DFT results

crystal  space group  case  experiment  method  remark  computed band gap [eV]
gamma-Zn3P2O8  -  uniaxial [010] strain of -1%  -  HSE06@PBE  -  5.64
tetragonal La2S2Te  I4/mmm  under 4 GPa  -  GW (G0W0 from PBE)  -  1.54
cubic Ta4C  Pm-3m  -  -  LDA (VWN)  -  0.00
orthorhombic Sn2S3Se  Imm2  uniaxial [100] strain of -2.4%  -  HSE06@PBE  -  1.22
rhombohedral LiVF3  R-3  +0.5% (0001) biaxial strain  -  DFT-PBEsol  -  1.96
cubic Al4SbAs3  P-43m  -  -  PBEsol+D3(BJ)+SOC  -  0.48
MgSnO2  P4mm  at 2 GPa  -  PBE+D3(BJ)  -  1.15
rhombohedral Ba2STe  R-3m  +1.5% (0001) biaxial strain  -  HSE06@PBE  -  2.40
trigonal GaAlN2  P3m1  -  -  PBEsol0  -  4.79
rhombohedral Ti4S7Se  R3m  -  -  GW (G0W0 from PBE)  doubtful: the step to a band edge, which was taken from another method's bands, may not hold here  0.00
cubic LaO2  Fm-3m  under 4 GPa  -  DFT-PBEsol  -  0.00
zinc-blende ScN  F-43m  -  ScN (Fm-3m): band gap 0.9 eV  DFT-HSE06  -  3.64
tetragonal Ca4AlBi  P4mm  -  -  DFT-r2SCAN  -  0.00
tetragonal GeSnO2  P4mm  under 2 GPa  -  HSE03+SOC  -  0.75
cubic dibarium silicide  Fm-3m  -0.75% (001) biaxial strain  -  DFT-HSE06  -  0.26
tetragonal TaSbO5  I4mm  -  -  HSE06@PBE  -  3.92